DFT results

When AuCsKPb3RbSn (space group Pc) is calculated with r²SCAN, the modulus of elasticity in shear is 8 GPa and the tensile modulus is 20 GPa.

We ran r²SCAN on CTa3Ti (space group Pm) and found that its atomic volume is 15.4 Å3/atom.

We ran r²SCAN on Cu2HfO5 (space group C2/m) and found that its E_f is -1.59 eV per atom.

When Cs4S5W (space group P213) is calculated with r²SCAN, the total magnetic moment per atom is 0.00 μB/atom.

We ran r²SCAN on the FeNaO2 (201) surface (space group P41212) and found that its surface formation energy is 1.08 J/m².

When AmCo2 (space group I41/amd) is calculated with r²SCAN, the bulk modulus B is 104 GPa.

We ran r²SCAN on In2S6Ti2V (space group P-31m) and found that its atomic volume is 21.6 Å3/atom.

When CrNb2S4Ti (space group P2/c) is calculated with r2SCAN+rVV10, the total magnetic moment per atom is 0.00 μB/atom.

When the Mn2Ru3Zr (0001) surface (space group P-3m1) is calculated with r²SCAN, the surface formation energy is 1.97 J/m².

When LiMnPb4S11Ta5 (space group P3m1) is calculated with r2SCAN+rVV10, the maximum magnetic moment on an individual atom is 3.85 μ_B, the magnetization is 0.00 T, the Fermi-level spin polarization magnitude is 0.00 % and the ferromagnetic stabilization energy relative to the lowest competing magnetic order is -257 meV per magnetic atom.

When AgInS2 (space group R-3m) is calculated with r²SCAN, the r²SCAN fraction of the positive part of CTE(300 K) compensated by modes with γ_i < 0 is 0.00 %.

We ran r²SCAN on Ag2O3Sr2 (space group P-1) and found that its total magnetic moment per atom is 0.00 μB/atom.